AgAuCaSr (F-43m) was studied in PBEsol, where its ΔEf equals -0.47 eV atom⁻¹.
Within optB88-vdW, CaLaPt4 (Immm) (remark: doubtful: it includes the strain energy of another functional's geometry) is found to have a ΔEf of -0.97 eV atom⁻¹.
GaLu3C (Pm-3m) was studied in PBEsol, where its ΔEf equals -0.55 eV atom⁻¹.
Within LDA, ordered ZnS0.2Se0.8 (R3m) is found to have a ΔEf of -0.73 eV atom⁻¹.
Within PET-OMat-S (machine-learned potential), CdIr5 (P4/mmm) is found to have a ΔEf of 0.08 eV atom⁻¹.
Within OFR2, LaPtGe2Al (I4mm) is found to have a ΔEf of -0.84 eV atom⁻¹.
Within r²SCAN, CrRb2Cl4 (I4/mmm) is found to have a ΔEf of -1.93 eV atom⁻¹.
Within RPA@r2SCAN, AuMoTa2 (Fm-3m) is found to have a ΔEf of 0.07 eV atom⁻¹.
NbHfSe3Te (P3m1) was studied in MS0 (remark: doubtful: it includes the strain energy of another functional's geometry), where its ΔEf equals -0.90 eV atom⁻¹.
Within PET-MAD-S 1.6 (machine-learned potential), LuRb2SbTe4 (P2/m) is found to have a ΔEf of -1.10 eV atom⁻¹.
AlMo2 (Cmcm) was studied in LDA, where its ΔEf equals -0.12 eV atom⁻¹.
Within MS2, AuAl (Pm-3m) is found to have a ΔEf of -0.30 eV atom⁻¹. Measurements on AuAl (phase not stated) find a formation enthalpy of -77.4 kJ/mol (assumed ordered).
chalcopyrite AlCuSe2 (I-42d) was studied in PBEsol, where its ΔEf equals -0.61 eV atom⁻¹.
Within r²SCAN, SnSrLi2Te4 (I-42m) is found to have a ΔEf of -1.02 eV atom⁻¹.
CdMg2SeTe2 (C222) was studied in HSE06, where its ΔEf equals -0.88 eV atom⁻¹.
Within BLYP, Fe2BaC2 (I4/mmm) is found to have a ΔEf of -0.14 eV atom⁻¹.